DFT results

amorphous Al2O3 with 7.2 OH per nm², N atom (bonded to 2 C and Zr; accepting an H bond from O) of intact adsorbed ZrCp(NMe2)3, coverage 0.45 per nm² by r²SCAN ΔSCF on r²SCAN+rVV10 geometries (remark: its lab check passed, but had no case like this; one small patch, and a learned potential made the glass; the surface is metastable, as it has a lower form; at best metastable, as a reacted form is lower; a bond of the surface opens) -> N 1s binding energy (referenced to the vacuum level of the adsorbate-free surface, calibrated to one measured line) 403.05 eV
clean β-Si3N4(10-10) surface, surface N atom (bonded to 2 Si, and to C of the adsorbate; level with the adsorbate-free surface's top heavy atom; one of 2 alike) beside intact adsorbed CO, coverage = 0.76/nm2 by HSE06 ΔSCF on r²SCAN+rVV10 geometries (remark: its lab check passed, but had no case like this; a bond of the surface opens) -> N 1s binding energy (referenced to the vacuum level of the adsorbate-free surface, calibrated to one measured line) 403.86 eV, N 1s binding energy shift relative to the substrate peak 0.28 eV
amorphous Si2N2O (NH2: 1.7 nm⁻², OH: 3.4 nm⁻², NH: 3.4 nm⁻²), surface N atom (bonded to 2 H and Si, and to C of the adsorbate; donating an H bond to N; 0.6 Å below the adsorbate-free surface's top heavy atom) beside intact adsorbed acetone, coverage = 0.85/nm2 by r²SCAN ΔSCF on r²SCAN+rVV10 geometries (remark: its lab check passed, but had no case like this; one small patch, and a learned potential made the glass; the surface is metastable, as it has a lower form) -> N 1s binding energy (referenced to the vacuum level of the adsorbate-free surface, calibrated to one measured line) 404.79 eV, N 1s binding energy shift relative to the substrate peak 2.59 eV, initial-state contribution to the N 1s core-level shift relative to the substrate peak 1.96 eV, final-state contribution to the N 1s core-level shift relative to the substrate peak 0.63 eV
clean β-Ga2O3(010) surface, N atom (bonded to 2 C and Hf, and to Ga of the surface; N-C 1.47 to 1.48 Å, N-Hf 2.51 Å, N-surface Ga 1.94 Å; one of 2 alike) of intact adsorbed HfCp(NMe2)3, coverage = 0.73/nm2 by HSE06 ΔSCF on r²SCAN+rVV10 geometries (remark: its lab check passed, but had no case like this; the surface is metastable, as it has a lower form; partly dissociated, with a bond stretched by over 18%; a bond of the surface opens) -> N 1s binding energy (referenced to the vacuum level of the adsorbate-free surface, calibrated to one measured line) 404.47 eV
clean monoclinic HfO2(-111) surface, N atom (bonded to 2 C and Ta; one of 3 alike) of intact adsorbed Ta(NMe2)5, coverage = 0.76/nm2 by PBEsol ΔSCF on r²SCAN+rVV10 geometries (remark: its lab check passed, but had no case like this; partly dissociated, with a bond stretched by over 18%) -> N 1s binding energy (referenced to the vacuum level of the adsorbate-free surface, calibrated to one measured line) 403.43 eV
hydroxylated wurtzite ZnO(0001) surface with 5.6 OH per nm² in bridge sites, N atom (in C9H17N2Zr; bonded to 2 C and Zr, and to Zn of the surface; one of 2 alike) of the adsorbed product of the step O-H* + ZrCp(NMe2)3 → O-Zr(C5H5)(NMe2)2* + HNMe2, coverage = 0.92/nm2 by PBEsol ΔSCF on r²SCAN+rVV10 geometries (remark: its lab check passed, but had no case like this; the slab has an unscreened polarization field; the slab's own field lowers the top's lines by roughly 0.2 eV against the substrate's; the product may have lower forms) -> N 1s binding energy (referenced to the vacuum level of the adsorbate-free surface, calibrated to one measured line) 401.16 eV
pristine AlN(10-10), surface N atom (bonded to 2 Al, and to C of the adsorbate; 0.1 Å above the adsorbate-free surface's top heavy atom) beside intact adsorbed Mo(CO)6, coverage = 1.08/nm2 by PBEsol ΔSCF on r²SCAN+rVV10 geometries (remark: its lab check passed, but had no case like this; a bond of the surface opens) -> N 1s binding energy (referenced to the vacuum level of the adsorbate-free surface, calibrated to one measured line) 401.74 eV, N 1s binding energy shift relative to the substrate peak 0.39 eV
Si-terminated bare CoSi2(111) surface (outermost trilayer Si-Co-Si), N atom (bonded to 2 C and Al, and to Si of the surface; one of 2 alike) of intact adsorbed Al(NMe2)3, coverage = 0.91/nm2 by RPBE ΔSCF on r²SCAN+rVV10 geometries (remark: its lab check passed, but had no case like this) -> N 1s binding energy (referenced to the Fermi level, calibrated to one measured line) 399.00 eV